DFT results

a-SiO2 slab with 4.1 surface OH per nm², reaction [C7H17NO2Si]H* + Hf(NMe2)4 → [C7H17NO2Si]Hf(NMe2)3* + HNMe2 (Hf(NMe2)4 = tetrakis(dimethylamido)hafnium) at a full inhibitor layer of (3-aminopropyl)triethoxysilane (bound by APTES + H* → SiC7H18NO2* + C2H6O; 1.4 per nm²), in-plane cell area 1.45 nm², pressure of the gas 10 Pa by transition-state theory on rev-vdW-DF2//r²SCAN+rVV10 (remark: not checked against measurements; a higher saddle may lie on the way; one patch of a glass that a learned potential made; the slab has a lower form; with estimated vibrations) -> log10(k/s⁻¹) from the adsorbed state at 250 °C 9.8